PBE run on C15 ZrV2 in Fd-3m, Ta substituting for V, 6.25% Ta finished: a-axis length = 7.390 Å, average nearest-neighbor distance at the 6-coordinate dopant site = 2.698 Å, ΔV_atom/V_atom = 1.524 %
PBEsol run on BiSbSTe2, sheet finished: a-axis length = 4.168 Å, mean nearest-neighbour distance = 2.909 Å, vertical distance between the top and bottom atoms = 7.167 Å, mean nearest-neighbour (NN) distance of sulfur for a coordination number of 3 = 2.746 Å
r²SCAN run on monoclinic CdAlGaS4 in C2, monoclinic finished: a-axis length = 7.920 Å, b-axis lattice constant = 10.14 Å, unit-cell edge length c = 5.600 Å, density = 3.522 g/cc, mean nearest-neighbour distance = 2.302 Å, mean nearest-neighbour (NN) distance of gallium for a coordination number of 4 = 2.286 Å
PBEsol run on rhombohedral BaTiO3, In atom occupying a Ti lattice site, doped with 25% indium finished: a-axis length = 5.744 Å, unit-cell edge length c = 7.046 Å, average nearest-neighbor distance at the 3-coordinate dopant site = 2.151 Å, ΔV_atom/V_atom = 4.414 %
r²SCAN run on cotunnite-type CaH2, Y atom occupying a Ca lattice site, substitution level 1/8 finished: a-axis length = 5.849 Å, b-axis lattice constant = 3.572 Å, unit-cell edge length c = 6.757 Å, average nearest-neighbor distance at the 9-coordinate dopant site = 2.287 Å, ΔV_atom/V_atom = -0.616 %
PBE run on orthorhombic ordered Ge1.5Si1.5N4 in Imm2, orthorhombic, B atom occupying a Si lattice site (4-fold site), substitution level 1/6 finished: a-axis length = 5.648 Å, b-axis lattice constant = 5.651 Å, unit-cell edge length c = 8.001 Å, average nearest-neighbor distance at the 4-coordinate dopant site = 1.730 Å, ΔV_atom/V_atom = -2.059 %
r²SCAN run on orthorhombic Sc2AlN3 in Immm, orthorhombic finished: a-axis length = 3.067 Å, b-axis lattice constant = 4.436 Å, unit-cell edge length c = 9.191 Å, density = 4.220 g/cc, mean nearest-neighbour distance = 2.129 Å, mean nearest-neighbour (NN) distance of aluminum for a coordination number of 6 = 2.135 Å
PBE run on ZrMo2 Laves phase finished: a-axis length = 7.604 Å [measured: a = 7.59 Å (MgCu2 type, as-cast alloy)]